When Rb2BaSiSe4 (I-42m) is calculated with PBEsol (remark: without LO-TO splitting), the top zone-centre optical mode is 399 cm^-1.
When NiCu6Zn (P4/mmm) is calculated with SevenNet-0 (machine-learned potential) (remark: without LO-TO splitting), the top zone-centre optical mode is 235 cm^-1.
When Sn3SeTe2 (P-3m1) (-1% strain applied along the [0001] axis) is calculated with PET-OMAD-S (machine-learned potential) (remark: without LO-TO splitting), the top zone-centre optical mode is 136 cm^-1.
We ran r2SCAN+D3(BJ) on C16H6Cl2N4 (P2_1/c) (4 GPa) (remark: without LO-TO splitting) and found that its top zone-centre optical mode is 3233 cm^-1.
When ordered Hg0.5Mg0.5S0.25Se0.75 (P3m1) is calculated with PET-OMAD-S (machine-learned potential) (remark: without LO-TO splitting), the top zone-centre optical mode is 302 cm^-1.
We ran SevenNet-0 (machine-learned potential) on YMn3Ga9 (C2/m) (remark: without LO-TO splitting) and found that its top zone-centre optical mode is 250 cm^-1.
We ran r²SCAN on ordered MnSi0.5Ge0.5 (P2_1) (remark: doubtful; without LO-TO splitting) and found that its top zone-centre optical mode is 410 cm^-1.
When Ta3V3In2 (I4mm) is calculated with PBEsol (remark: without LO-TO splitting), the top zone-centre optical mode is 253 cm^-1.
When Sc5Co4Sn (P4/mmm) is calculated with PBEsol (remark: without LO-TO splitting), the top zone-centre optical mode is 312 cm^-1.
We ran MACE-MPA-0 (machine-learned potential) on Ir7In (Fm-3m) (remark: without LO-TO splitting) and found that its top zone-centre optical mode is 198 cm^-1.
We ran vdW-DF3-opt1 on RbInAsH (P6_3mc) (remark: without LO-TO splitting) and found that its top zone-centre optical mode is 1464 cm^-1.
When MnFe5Pt2 (I4/mmm) is calculated with PET-OMat-S (machine-learned potential) (remark: without LO-TO splitting), the top zone-centre optical mode is 268 cm^-1.
We ran PET-OMAD-S (machine-learned potential) on BaAu2HfTe4 (I222) (remark: without LO-TO splitting) and found that its top zone-centre optical mode is 189 cm^-1.
When Ti3Co3IrAl (C2221) is calculated with PET-OMat-S (machine-learned potential) (remark: without LO-TO splitting), the top zone-centre optical mode is 376 cm^-1.
We ran PET-OMat-S (machine-learned potential) on Ru4RhNi (P3m1) (remark: without LO-TO splitting) and found that its top zone-centre optical mode is 266 cm^-1.
When TiMn2In (P4/mmm) is calculated with PBEsol (remark: doubtful; without LO-TO splitting), the top zone-centre optical mode is 286 cm^-1.